Calculated properties

When I substituting for Te in InGa3TeSe3 (space group P3m1) (1 in 4) is calculated with rVV10 (remark: doubtful), the energy of substitution is 0.01 eV.
We ran r²SCAN on CaMg3La2Pt4 (space group C222) and found that its density is 8.761 g/cm^3, its average distance from each atom to its closest neighbor is 2.825 Å, its cell parameter a is 5.924 Å, its lattice parameter b is 12.66 Å, its cell parameter along the c axis is 5.921 Å and its average bond length from Mg to its 8 closest atoms is 2.853 Å.
When the La4N2O(11-20) surface (space group R-3m) (5.4 Å film) is calculated with r²SCAN, the average distance from each atom to its closest neighbor is 2.258 Å, the slab thickness between the outermost nuclei is 5.452 Å and the minimum atomic pair distance r_min is 2.078 Å.
We ran PET-OMAD-S (machine-learned potential) on the (100) surface of Ag5Cu2 (space group C2/m) (14.2 Å film) and found that its surface energy σ is 1.34 J/m^2.
We ran r²SCAN on tin-site arsenic in Sc4Ru2GaSn (space group R-3m) (1 in 4) and found that its cell parameter a is 4.659 Å, its cell parameter along the c axis is 22.96 Å, its ⟨d⟩ from the doped site to its 14 NNs is 3.052 Å and its volumetric strain based on volume per atom is -1.174 %.
We ran GGA-PBEsol on the Pb2CdSe3(10-10) surface (space group P-3m1) (14.6 Å film) and found that its surface energy σ is 0.43 J/m^2.
We ran PET-MAD-S 1.6 (machine-learned potential) on neutral antisite aluminum on the silver sublattice (next to 12 Ag) in Ag7Al (space group C2/m) (32-atom cell, Ag-rich) and found that its defect formation enthalpy ΔHf is 0.03 eV.
When Ti4AlSiC2 (space group P-6m2) is calculated with r²SCAN, the electronic DOS in a window of about ±0.4 eV centered on the Fermi energy is 0.377 states/eV per atom.
When Ge substituting for N (4-fold site) in N2H3I3 (space group P21/m) (1 in 8) is calculated with DD-PBE0, the computed largest energy gap near the Fermi level is 0.764 eV, the computed HOMO-LUMO gap is 0.435 eV, the total magnetization of the cell is 1 μB and the maximum local spin moment is 0.289 μB.
When a neutral molybdenum vacancy defect (site 2 of 3) in VMo3Ga2C2 (space group P3m1) (32-atom cell, from the pure elements) is calculated with r²SCAN, the defect formation enthalpy ΔHf is 0.99 eV.
We ran r²SCAN on the GdRu2B2(001) surface (space group Fddd) (7.3 Å film) and found that its WF is 3.54 eV.
We ran HSE on neutral antisite copper on the sulfur sublattice in CaCu3S3 (space group R-3) (28-atom cell, from the pure elements) (remark: doubtful: it includes the strain energy of another functional's geometry) and found that its defect formation enthalpy ΔHf is 2.35 eV.
We ran MS0 on a sheet of BiSbSeTe2 (space group R-3m) (2 layers) and found that its conduction-band effective mass is 0.09 m_0.
We ran GGA-PBEsol on CsHg2TlTeSe3 (space group P1) and found that its aggregate compressional wave velocity VP is 1.889 km/s, its transverse sound velocity vt of the polycrystalline aggregate is 1.037 km/s and its Debye temperature (elastic) is 105.2 K.
When the (110) surface of Zr3Fe (space group P4/mmm) (4.5 Å film) is calculated with DFT-LDA, the WF is 4.08 eV.
We ran GFN1-xTB (tight binding) on In5Ga2N7 (space group I-4m2) and found that its B0 is 83 GPa.
We ran HSE on Nb6Cu7 (space group R-3m) and found that its electronic DOS in a window of about ±0.4 eV centered on the Fermi energy is 0.804 states/eV per atom.
We ran r2SCANh on a neutral As vacancy (site 3 of 5) in GaAl6P2As5 (space group R3m) (42-atom cell) and found that its computed HOMO-LUMO gap is 0.000 eV.
When a neutral niobium vacancy defect in K3NbSe2Te2 (space group Fmm2) (32-atom cell) is calculated with PBE0, the computed largest energy gap near the Fermi level is 1.624 eV, the computed HOMO-LUMO gap is 1.624 eV, the total magnetization of the cell is 1 μB and the maximum local spin moment is 0.272 μB.
We ran PET-MAD-S 1.6 (machine-learned potential) on gallium-site indium (5-fold site) in LaGa6 (space group P4/nbm) (1 in 24) (remark: doubtful) and found that its energy of substitution is 0.58 eV.
We ran r2SCAN+SOC on the Ta3W2Mo2(010) surface (space group P-1) (11.9 Å film) (remark: doubtful: it includes the strain energy of another functional's geometry) and found that its surface energy σ is 3.48 J/m^2.
When bromine-site sulfur (site 1 of 2) in SbBrCl3 (space group P1) (1 in 6) is calculated with r2SCAN+D3(BJ), the cell parameter a is 6.784 Å, the lattice parameter b is 6.895 Å, the cell parameter along the c axis is 7.585 Å, the mean distance between the dopant and the closest atom is 2.378 Å and the volumetric strain based on volume per atom is -1.256 %.
When CaCu3Si3GeO12 (space group R-3) is calculated with B3LYP, the volume is 8.8 Å³ per atom.
When MnBiS2Cl (space group Pnma) is calculated with PBEsol+DMFT (remark: not the ground state), the max. long-lived d moment (PM state) is 4.832 μB and the largest instantaneous d-shell magnetic moment is 4.849 μB.
When LaY2In6 (space group P6/mmm) is calculated with HSE (remark: doubtful: it includes the strain energy of another functional's geometry), the ΔEf is -0.56 eV atom⁻¹.
We ran vdW-DF on BrI (space group Cmcm) and found that its volume is 43.2 Å³ per atom.
We ran r²SCAN on ScGe2 (space group P21/m) and found that its volume is 18.4 Å³ per atom.
We ran HISS on Au2CuIn2Sn (space group P-4m2) and found that its electronic DOS in a window of about ±0.4 eV centered on the Fermi energy is 0.298 states/eV per atom.
We ran BEEF-vdW on YbAu3 (space group Pmmn) (remark: doubtful: it includes the strain energy of another functional's geometry) and found that its ΔEf is -0.69 eV atom⁻¹.
When the WGe2(001) surface (space group Pnma) (17.1 Å film) is calculated with r²SCAN, the average distance from each atom to its closest neighbor is 2.586 Å, the slab thickness between the outermost nuclei is 15.41 Å and the minimum atomic pair distance r_min is 2.524 Å.
We ran HSE on zirconium-site tantalum (next to 6 Hf and 6 Zr) in HfZr2 (space group P-62m) (3.12% Ta) and found that its electronic DOS in a window of about ±0.4 eV centered on the Fermi energy is 0.694 states/eV per atom.
We ran optPBE-vdW on a neutral tin vacancy defect (site 3 of 4) in Si5GeSn4 (space group Imm2) (30-atom cell, from the pure elements) (remark: doubtful: it includes the strain energy of another functional's geometry) and found that its defect formation enthalpy ΔHf is 2.41 eV.